DFT results

Formula & Symmetry & System & Theory & Remark & Result \\
\hline
Y6AsN2S2 & C2/m & Sc substituting for Y (site 1 of 2), 1 in 24 & HSE06 hybrid DFT & - & density of states within about 0.4 eV of the Fermi level 0.321 states/eV per atom \\
LaNi2Al3 & No. 191 & neutral lanthanum vacancy, 36-atom simulation cell & rev-vdW-DF2 & - & density of states within about 0.4 eV of the Fermi level 0.673 states/eV per atom \\
Hf5Se7Te3 & P3m1 & Sn substituting for Hf (site 5 of 5), 1 in 15 & BEEF-vdW & - & density of states within about 0.4 eV of the Fermi level 0.238 states/eV per atom \\
La2Ni4AlP3 & No. 115 & mercury on the aluminum site, substitution level 1/4 & optB88-vdW & - & density of states within about 0.4 eV of the Fermi level 0.593 states/eV per atom \\
SrPdGa4 & No. 63 & - & DFT (PBEsol) & - & density of states within about 0.4 eV of the Fermi level 0.344 states/eV per atom; shear modulus (Hill average) 35.57 GPa; Young's modulus (Hill average) 90.77 GPa; highest zone-centre vibration of the computed cell 232.0 cm⁻¹; Poisson's ratio (Hill average) 0.276; longitudinal speed of sound in a polycrystal 4.095 km/s \\
CuAl7 & Cm & Pb substituting for Al (next to 8 Al and 4 Cu), 1 in 42 & rMS-RPBEl & - & density of states within about 0.4 eV of the Fermi level 0.350 states/eV per atom \\
Ta4CoSi & I422 & - & WC & - & density of states within about 0.4 eV of the Fermi level 0.839 states/eV per atom \\
Pt2B & P63/mmc & S substituting for B, 1 in 8 & vdW-DF2 & - & density of states within about 0.4 eV of the Fermi level 0.491 states/eV per atom \\
MnVSe3 & Pm & - & r2SCAN meta-GGA & doubtful: the average over energy may be far from the value at the Fermi level itself, and can even change the other way & density of states within about 0.4 eV of the Fermi level 0.490 states/eV per atom \\
SrRh6Sb3As & No. 187 & ruthenium on the rhodium site (11-fold site), substitution level 1/18 & r2SCAN meta-GGA & - & density of states within about 0.4 eV of the Fermi level 0.452 states/eV per atom \\
ZrRuAl & No. 157 & neutral zirconium-on-aluminum antisite defect, 27-atom simulation cell & DFT (PBEsol) & - & density of states within about 0.4 eV of the Fermi level 0.664 states/eV per atom \\
HfZr3Sn2N2 & No. 156 & titanium on the zirconium site (site 1 of 3), substitution level 1/12 & r2SCAN meta-GGA & doubtful & density of states within about 0.4 eV of the Fermi level 0.471 states/eV per atom \\